Simulation summary

In₃Se₂S₂ [Imma] | DFT (r2SCAN) | calculated VBM–CBM gap: 0.0 eV
BaSrV₂O₆ [P6₃/mmc] | DFT (r2SCAN) | rigidity modulus: 68 GPa | E-modulus: 175 GPa
Ba2CaBi2 [Pnma], temperature: 300 | r2SCAN+rVV10 | r2SCAN Boltzmann-transport lattice thermal conductivity κ_l along the best-conducting direction at 300 K: 0.55 W/(m K) | lattice contribution to the thermal conductivity at 300 K (directional average, single isotope per element, r2SCAN + BTE): 0.44 W/(m K) | 4ph scattering rate Γ_4ph normalised by the total rate for heat-carrying modes at 300 K (BTE with r2SCAN force constants): 15.0 % | Λ at κ_cum/κ_L = 0.5 (r2SCAN phonon BTE, 300 K): 8.7 nm | aa component of the lattice thermal conductivity tensor at 300 K (BTE with r2SCAN force constants): 0.33 W/(m K) | lattice thermal cond. κ_latt ∥ b (T = 300 K, r2SCAN, Boltzmann eq.): 0.55 W/(m K)
NiMnAl₂O₆ [R3], temperature: 300 | Boltzmann equation in PET-OMat, on a structure that the potential relaxed and DFT didn't | MLIP-BTE ⟨κ_lat⟩ at 300 K: 16.81 W/(m K) | lattice thermal conductivity along the most conductive direction at 300 K from the Boltzmann transport equation with a machine-learned potential: 18.21 W/(m K) | Boltzmann-transport lattice thermal conductivity κ_l along the poorest-conducting direction at 300 K from a machine-learned force field: 16.10 W/(m K) | ratio of largest to smallest principal lattice thermal conductivity at 300 K from the phonon Boltzmann equation with a machine-learnt potential: 1.13 | MLIP-BTE average κ_lat at 300 K with no isotope scattering: 16.98 W/(m K) | phonon ⟨Γ/ω⟩ at 300 K (MLIP, BTE): 1.00 %
CdAlSbTe [R3m], temperature: 300 | Boltzmann equation in PET-MAD, on a structure that the potential relaxed and DFT didn't | relative coherence contribution to the lattice thermal conductivity at 300 K (BTE, machine-learned potential): 0.62 % | relative contribution of four-phonon processes to the scattering of heat-carrying modes at 300 K, from the Boltzmann transport equation with a machine-learned potential: 19.8 % | cutoff MFP giving half of the total lattice thermal conductivity at 300 K by the BTE with a machine-learned force field: 65.8 nm | phonon thermal conductivity along a at 300 K from the BTE with MLIP force constants: 9.18 W/(m K) | MLIP-BTE κ_l ∥ b at 300 K: 9.18 W/(m K) | phonon thermal conductivity along the c axis at 300 K from the BTE with an ML potential: 6.66 W/(m K)
Sc₂ReAl [Fm3̄m] | DFT (r2SCAN) | mean atomic volume: 18 Å^3/atom
Zn2Sn2AsP3 [C2] | hybrid DFT (HSE06) | net spin moment: 0.0 μB/atom
CoSn [P6/mmm], (101̄3) surface plane | DFT (r2SCAN) | electron work function: 4.4 eV
Mg₆Ga₂N [P4/mmm], (201) surface plane | DFT (r2SCAN) | surface energy γ: 1.0 J/m²
Ga2Al4O9 [P-3c1] | hybrid DFT (HSE06) | calculated VBM–CBM gap: 6.6 eV
InAlSb₂ [I4̄2d], temperature: 300, bands: hse06, carriers: holes, doping: 19 | perturbation theory (r2SCAN) | electronic relative permittivity ε_el provided to AMSET: 12.0
π-SnS [P213], no spin | r2SCANh | ΔE_f: -0.5 eV per atom; vs experiment: SnS (Pnma): formation enthalpy -100 kJ/mol (298 K)
Nb₃V₂O₆ [R3] | r2SCAN+U | mean atomic volume: 12 Å^3/atom
LiSrAlSb₂ [P2/m], (111̄) surface plane | DFT (r2SCAN) | surface energy γ: 0.4 J/m²
RbB₄N₄ [P6̄m2] | DFT (r2SCAN) | D_calc: 1.71 g cm⁻³ | decomposition energy (negative if stable): 29 meV per atom | E_coh: 6.16 eV per atom | D(E_F): 0.09 per eV per atom
CsNbW₂Se₆ [P6̄2m] | hybrid DFT (HSE06) | calculated minimum direct energy gap: 1.58 eV